Computed values

Crystal, Case, Theory, Remark, System potential energy measured from that of the unperturbed target and the free projectile [eV]
clean W(100) surface, "one impact of a neutral 15 eV He atom, incident along the normal, on a line that passes 0.46 Å from W at the top and 1.80 Å from W 1.5 Å below the top, slab at 0 K, at the moment of the greatest force on the projectile", PBEsol on r2SCAN geometries, "not checked against measurements; one trajectory, not a mean", 12.39